[r2SCAN+D3(BJ)] Rb2RhF6 (space group P-3m1): total magnetic moment per atom = 0.11 Bohr magnetons per atom